First-principles data

Q: What does r2SCAN give for Tm₅NiPb₃ [P6₃/mcm]?
A: The volume-normalised absorption cross-section of a small spherical particle in water over 400–700 nm is 15 μm²/μm³ and the volume-normalised absorption cross-section of a small spherical particle in water over 700–1350 nm is 6.3 μm²/μm³.

Q: What does r2SCAN give for Pt3AuBe2 [P4/mmm]?
A: The minimum platinum–beryllium bond distance d_min is 2.38 angstrom and the minimum Au–Au interatomic distance is 2.81 angstrom.

Task: estimate the r2SCAN result for Cu₂MnCr₃Se₈ [R3̄m].
Answer: saturation magnetization 0.47 T and spin polarization P at the Fermi energy 61 %

Q: What does HSE06 give for Li₄MnI₆F [F4̄3m]?
A: The calculated band-gap energy is 0.00 eV.

Q: What does r2SCAN give for Ir₅Pt [Cmmm]?
A: The heat of formation is 0.05 eV per atom.

Q: What does r2SCAN give for BaAuGa11 [C2/m]?
A: The imaginary dielectric function ε2 (interband only) at 3 eV is 12 and the imaginary dielectric function ε2 (interband only) at 5 eV is 2.9.

Q: What does r2SCAN give for CaAu₂Bi [Fm3̄m]?
A: The N(EF) including spin-orbit coupling is 0.59 per eV per atom.

Q: What does r2SCAN+rVV10 give for PdPuCl₆ [C2/m]?
A: The electron mass 2° off the a-axis is 8.1 m0.